First-principles data

At the DFT-r2SCAN level, the nitrogen-boron pair (N_Si–B_Si) in diamond cubic Si (space group Fd-3m) (charge 0, C3v symmetry, local vibrational mode: the highest of 2, 2-fold degenerate) shows a proportion of the vibrational mode's kinetic energy localised on the boron of the defect of 0.78, a maximum kinetic energy distribution (KED) fraction among the 3 silicon atoms 2.03 Å from the defect's boron of 0.07, a fraction of the mode's kinetic energy on a Si atom 2.03 Å from the defect's B atom (2nd largest fraction among 3 such atoms) of 0.07 and a 3rd highest kinetic energy distribution (KED) fraction among the 3 silicon atoms 2.03 Å from the defect's boron of 0.07.
At the DFT-r2SCAN level, interstitial H next to interstitial O in zinc-blende SiGe (space group F-43m) (an ordered alloy, charge +1, C1 symmetry, local vibrational mode: the highest of 5 found about its light atoms, mainly a stretch of O-H) (remark: further local modes may be missing) shows a proportion of the vibrational mode's kinetic energy localised on the hydrogen of the defect of 0.94, a proportion of the vibrational mode's kinetic energy localised on the oxygen of the defect of 0.06 and an angle of the mode eigenvector to a ⟨110⟩ axis at the defect's hydrogen atom of 5 °.